DFT results

- orthorhombic Nb₃TiSi₂ (space group Fmm2): r²SCAN theoretical density 6.603 g/cc, mean distance to the closest neighbouring atom 2.600 Å, lattice constant a 5.062 Å, b-axis length 8.744 Å, c-axis length 8.699 Å, avg. distance from Ti to its 15 NNs 3.016 Å
- (11-20) rhombohedral PdCo₄ surface (space group R-3m), film 8.9 angstroms in thickness: HSE electron work function 4.30 eV
- TaNi2Au (space group Fmmm): HSE DOS within ~0.4 eV of EF 0.489 states/eV per atom, G_VRH 72.85 GPa, aggregate Young's modulus Y (VRH) 197.4 GPa, ν (Hill average) 0.355, polycrystalline P-wave velocity 4.639 km s⁻¹, transverse sound velocity vt of the polycrystalline aggregate 2.201 km s⁻¹
- trigonal V₂Mo₂S₅Te₃ (space group P3m1), neutral v_Te (site 1 of 3), 36 atoms/cell: rVV10 DOS within ~0.4 eV of EF 0.464 states/eV per atom, spin polarization P close to the Fermi level -18.04 %, total spin magnetic moment of the cell 4.597 Bohr magnetons, largest atomic spin magnetic moment 0.750 Bohr magnetons
- (110) orthorhombic Y₄CN surface (space group Imma), film 5.0 angstroms in thickness: LDA (remark: doubtful: it includes the strain energy of another functional's geometry) surface energy per unit area 1.20 J/m^2
- orthorhombic WMnAl₂O₈ (space group Cmmm), Ga_Al, 1 out of 4: HISS calculated widest band gap in the vicinity of the Fermi level 2.615 eV, calculated HOMO-LUMO gap 2.615 eV, total spin magnetic moment of the cell 6 Bohr magnetons, largest atomic spin magnetic moment 2.774 Bohr magnetons
- (100) tetragonal Pd₂Nb surface (space group I4/mmm), film 5.0 angstroms in thickness: MACE-MPA-0 (machine-learned potential) surface energy per unit area 2.09 J/m^2
- rhombohedral TaLa₂NaO₆ (space group R3), neutral V_La (site 2 of 2), 30 atoms/cell: LDA calculated widest band gap in the vicinity of the Fermi level 3.877 eV, calculated HOMO-LUMO gap 0.000 eV